Calculated properties

r2SCAN0 predicts that tetragonal ordered Mo$_{0.5}$W$_{0.5}$O$_{3}$ (P4mm) (remark: doubtful: it includes the strain energy of another functional's geometry) has an E$_{mix}$ (ref. WO$_{3}$ and MoO$_{3}$, both P4/nmm) of 2.920 meV atom⁻¹.